Calculated properties

r2SCAN+rVV10 run on K2CuNbSe4 (potassium copper niobium selenide) in Fddd finished: formation energy = -1.1 eV atom⁻¹
HSE run on Li2S2 (lithium sulfide) in I4/mcm finished: V/N = 21 Å3/atom
GGA-PBE run on 2H-LiNbS2 in P63/mmc finished: density = 4.27 g/cm3, cohesive energy Ec = 5.02 eV atom⁻¹
AFQMC on cohesion (against r2SCAN) run on KCuH2 (potassium copper hydride) in C2/c finished: change in cohesive energy on going from DFT to auxiliary-field QMC = -0.09 eV atom⁻¹
r²SCAN run on Ba(CN)2 in P42/nmc finished: formation energy = -0.4 eV atom⁻¹ [experimental value: Ba(CN)2 (phase not stated): formation enthalpy -47.9 kcal/mol (298 K)]
r²SCAN run on MoBe4Si (molybdenum beryllium silicide) in F-43m finished: formation energy = 0.0 eV atom⁻¹
PBE linear response, mean field run on C1b MnAuSn, transition: Curie finished: TC^MFA (linear response) = 897 K
r²SCAN run on Li7MgN3 in R-3m finished: density = 1.94 g/cm3, decomposition energy (negative if stable) = 20 meV/atom, cohesive energy Ec = 2.98 eV atom⁻¹